{"formula": "SrCa2Zn2Ga2", "sg": "R-3m, no. 166", "xc": "DFT-r2SCAN", "phonon-limited resistivity at 300 K [μΩ cm]": 44.2}
{"formula": "AlRuAs", "sg": "P4/nmm, no. 129", "case": "lattice fixed to that of MgRuAs", "xc": "DFT (LDA)", "density of states within about 0.2 eV of the Fermi level [states/eV per atom]": 0.255}
{"formula": "TlYTe2", "sg": "R3m", "xc": "PET-OMat-S (machine-learned potential)", "volume [Å³/atom]": 35.6}
{"formula": "RuAl", "sg": "P4_2/mmc, no. 131", "xc": "TPSS", "density of states within about 0.2 eV of the Fermi level [states/eV per atom]": 1.079}